Calculated properties

According to transition-state theory on rev-vdW-DF2//r2SCAN+rVV10, the reaction MoOCl4 → MoOCl3* + Cl* at a full inhibitor layer of trimethoxy(propyl)silane (bound by Si(nPr)(OMe)3 → SiC5H13O2* + CH2O* + ½ H2; 2.0 per nm²) on bare W(110) (1.48 nm² cell, gas at 10 Pa) (remark: not checked against measurements; a product has no bond to the surface, and might desorb; each molecule is taken to wait as the bound ion; the inhibitors move aside, over an unknown barrier; with estimated vibrations) has a log10 of the back-reaction rate constant in s⁻¹ at 400 °C of 9.3.